First-principles data

## Ba₄SI₄ (space group C2/m)
r2SCAN+rVV10 results
reflectivity for light of wavelength 450 nm: 6 %
reflectivity for light of wavelength 550 nm: 4 %
reflectivity for light of wavelength 633 nm: 5 %
reflectivity for light of wavelength 650 nm: 6 %

## LaAl (space group Cmcm)
DFT (r2SCAN) results
reflectivity for light of wavelength 450 nm: 63 %
reflectivity for light of wavelength 550 nm: 63 %
reflectivity for light of wavelength 633 nm: 61 %
reflectivity for light of wavelength 650 nm: 61 %

## Hf₄CuSi₄ (space group C2/m)
DFT (r2SCAN) results
reflectivity for light of wavelength 450 nm: 47 %
reflectivity for light of wavelength 550 nm: 49 %
reflectivity for light of wavelength 633 nm: 51 %
reflectivity for light of wavelength 650 nm: 51 %

## YRu2BC (space group Cmcm)
DFT (r2SCAN) results
reflectivity for light of wavelength 450 nm: 51 %
reflectivity for light of wavelength 550 nm: 53 %
reflectivity for light of wavelength 633 nm: 54 %
reflectivity for light of wavelength 650 nm: 55 %

## La₃RuTe₂ (space group I4/mmm)
r2SCAN+rVV10 results
reflectivity for light of wavelength 450 nm: 38 %
reflectivity for light of wavelength 550 nm: 32 %
reflectivity for light of wavelength 633 nm: 29 %
reflectivity for light of wavelength 650 nm: 28 %

## LaNiPdSb₂ (space group P4/nmm)
DFT (r2SCAN) results
reflectivity for light of wavelength 450 nm: 44 %
reflectivity for light of wavelength 550 nm: 47 %
reflectivity for light of wavelength 633 nm: 50 %
reflectivity for light of wavelength 650 nm: 50 %

## DyPdSb (space group P63mc)
DFT (r2SCAN) results
reflectivity for light of wavelength 450 nm: 49 %
reflectivity for light of wavelength 550 nm: 47 %
reflectivity for light of wavelength 633 nm: 44 %
reflectivity for light of wavelength 650 nm: 44 %

## CaIrPN (space group P4/nmm)
DFT (r2SCAN) results
reflectivity for light of wavelength 450 nm: 26 %
reflectivity for light of wavelength 550 nm: 27 %
reflectivity for light of wavelength 633 nm: 26 %
reflectivity for light of wavelength 650 nm: 26 %

## PtCd₂Ga (space group P6₃/mmc)
DFT (r2SCAN) results
reflectivity for light of wavelength 450 nm: 60 %
reflectivity for light of wavelength 550 nm: 58 %
reflectivity for light of wavelength 633 nm: 58 %
reflectivity for light of wavelength 650 nm: 58 %

## SmGaSb2 (space group C2221)
r2SCAN+rVV10 results
reflectivity for light of wavelength 450 nm: 51 %
reflectivity for light of wavelength 550 nm: 50 %
reflectivity for light of wavelength 633 nm: 51 %
reflectivity for light of wavelength 650 nm: 53 %

## IrGa₂Sn (space group Cmcm)
DFT (r2SCAN) results
reflectivity for light of wavelength 450 nm: 55 %
reflectivity for light of wavelength 550 nm: 53 %
reflectivity for light of wavelength 633 nm: 56 %
reflectivity for light of wavelength 650 nm: 56 %

## Mg₂PdSi₂ (space group C2/m)
DFT (r2SCAN) results
reflectivity for light of wavelength 450 nm: 52 %
reflectivity for light of wavelength 550 nm: 45 %
reflectivity for light of wavelength 633 nm: 45 %
reflectivity for light of wavelength 650 nm: 45 %

## Ti2CoCu (space group P4/mmm)
DFT (r2SCAN) results
reflectivity for light of wavelength 450 nm: 50 %
reflectivity for light of wavelength 550 nm: 46 %
reflectivity for light of wavelength 633 nm: 45 %
reflectivity for light of wavelength 650 nm: 45 %

## LaPd4In8 (space group I4/mmm)
DFT (r2SCAN) results
reflectivity for light of wavelength 450 nm: 54 %
reflectivity for light of wavelength 550 nm: 60 %
reflectivity for light of wavelength 633 nm: 60 %
reflectivity for light of wavelength 650 nm: 62 %

## NbPd₉Cu₂ (space group P4/mmm)
DFT (r2SCAN) results
reflectivity for light of wavelength 450 nm: 56 %
reflectivity for light of wavelength 550 nm: 65 %
reflectivity for light of wavelength 633 nm: 65 %
reflectivity for light of wavelength 650 nm: 66 %

## LaRh₂Zn₄ (space group P4₂/mnm)
DFT (r2SCAN) results
reflectivity for light of wavelength 450 nm: 55 %
reflectivity for light of wavelength 550 nm: 59 %
reflectivity for light of wavelength 633 nm: 57 %
reflectivity for light of wavelength 650 nm: 58 %